{"formula": "TiNi2Rh", "sg": "P4/mmm", "xc": "r2SCAN", "heat of formation [eV atom⁻¹]": -0.56}